Simulation summary

Compound, Symmetry, Theory, Result
KSr2AsBr2, P-6m2, PBE+D3(BJ), effective mass of electrons 0.24 m0
K2TaNbO6, Fm-3m, PBE, compression modulus 181 GPa